First-principles data

Within PET-OMAD-S (machine-learned potential), TlInBi2 (P4/mmm) is found to have an elastic stiffness c44 of 11.25 GPa, a ν<sub>H</sub> of 0.393, a longitudinal wave speed c<sub>L</sub> in a polycrystal of 2.341 km s⁻¹, a S-wave velocity of the polycrystalline material of 0.984 km s⁻¹ and a Debye temperature from elastic constants of 107.7 K.
GaIn<sub>2</sub>P<sub>3</sub> (I-4m2) was studied in PET-MAD-S 1.6 (machine-learned potential), where its elastic stiffness c44 equals 49.71 GPa, its ν<sub>H</sub> equals 0.271, its empirical-model Hv equals 5.624 GPa, its longitudinal wave speed c<sub>L</sub> in a polycrystal equals 5.095 km s⁻¹, its S-wave velocity of the polycrystalline material equals 2.857 km s⁻¹ and its Debye temperature from elastic constants equals 329.1 K.
Within PET-MAD-S 1.6 (machine-learned potential), In3NPAs (P3m1) is found to have an elastic stiffness c44 of 25.76 GPa, a ν<sub>H</sub> of 0.320, an empirical-model Hv of 4.621 GPa, a longitudinal wave speed c<sub>L</sub> in a polycrystal of 4.539 km s⁻¹, a S-wave velocity of the polycrystalline material of 2.335 km s⁻¹ and a Debye temperature from elastic constants of 274.1 K.
Within SevenNet-l3i5 (machine-learned potential), Al<sub>5</sub>CoNbTi (P4/mmm) is found to have an elastic stiffness c44 of 42.75 GPa, a ν<sub>H</sub> of 0.385, a longitudinal wave speed c<sub>L</sub> in a polycrystal of 6.022 km s⁻¹, a S-wave velocity of the polycrystalline material of 2.601 km s⁻¹ and a Debye temperature from elastic constants of 352.6 K.